crystal; space group; case; method; remark; result
ZnPtPd₂; #123; -; PET-OMAD-S (machine-learned potential); -; "elastic constant C44 92.62 GPa; Voigt-Reuss-Hill Poisson ratio ν_VRH 0.372; speed of sound (longitudinal, polycrystalline) 4.312 km s⁻¹; speed of sound (shear waves, polycrystal) 1.947 km s⁻¹; Debye temperature from elastic constants 269.6 K"
SnGe8C3; Pmm2; -; v2-sregTM; -; DOS within ~0.4 eV of EF 0.185 states/eV per atom
As₄Te₃; #166; at 1.5 GPa; OFR2; -; DOS within ~0.2 eV of EF 0.104 states/eV per atom
Tl2Ga2STe3; P3m1; -; BEEF-vdW; -; cell volume per atom 35 Å3/atom
MoIr₅; #65; at 16 GPa; HSE12s; -; cell volume per atom 14 Å3/atom
Mg₃Nb₂; #166; -; DFT (PBEsol); without LO-TO splitting; ω_max(Γ) 262 cm⁻¹
OsGaTl; I4mm; -; DFT (PBEsol); -; "DOS within ~0.2 eV of EF 0.218 states/eV per atom; ⟨vF⟩ 4.941 10⁵ m/s; VRH shear modulus G 56.36 GPa; Hill-averaged Young's modulus 144.4 GPa; elastic constant C11 203.0 GPa; elastic constant C12 124.6 GPa"
Sc₂InYN₄; #10; -; r2SCAN meta-GGA; doubtful: two programs disagree under PBEsol; harmonic average of the effective mass of holes over crystal directions 0.445 m_0
BaPd₅; #191; -; PET-OMAD-S (machine-learned potential); -; "elastic constant C44 59.62 GPa; Voigt-Reuss-Hill Poisson ratio ν_VRH 0.322; speed of sound (longitudinal, polycrystalline) 4.234 km s⁻¹; speed of sound (shear waves, polycrystal) 2.172 km s⁻¹; Debye temperature from elastic constants 272.5 K"
Zn3STe2; C222; -; r2SCAN meta-GGA; -; "lowest optical-branch frequency at the BZ center (negative for an imaginary mode) 51.34 cm⁻¹; lattice thermal conductivity (κxx + κyy + κzz)/3 at 300 K 3.123 W/m-K; κl,avg (300 K, no isotope scattering) 3.156 W/m-K"
RhZnSn; F-43m; -; r2SCAN meta-GGA; -; E_f -0.3 eV/atom
ordered Ge₀.₅Sn₀.₅O₂; #13; -; PET-OMAD-S (machine-learned potential); -; "VRH shear modulus G 97.51 GPa; Hill-averaged Young's modulus 252.4 GPa; Voigt-Reuss-Hill Poisson ratio ν_VRH 0.294; speed of sound (longitudinal, polycrystalline) 7.053 km s⁻¹; speed of sound (shear waves, polycrystal) 3.810 km s⁻¹; Debye temperature from elastic constants 577.8 K"